DFT results

| compound | symmetry | system | theory | remark | result |
|---|---|---|---|---|---|
| GaCrO3 | R3c | neutral vacancy on the Cr sublattice, pure-element reservoirs, 40-atom supercell | r2SCAN | - | energy of formation 7.2 eV |
| δ-GaSe | P63mc | sheet, 1 layer | GLLB-SC | - | electron effective mass m* 0.17 m_e |
| ordered Mg0.75Zn0.25O | Pm-3m | neutral vacancy on the Mg sublattice, 32-atom simulation cell | PBEsol | doubtful: the moment doesn't fit the electron count, so bands are partly filled on this k-mesh | net μ_spin per cell 0.764 μ_B; maximum local spin moment 0.048 μ_B |
| B20 CoSi | P213 | neutral O interstitial, 32-atom cell | PBEsol | - | maximum host-atom displacement 0.192 Å |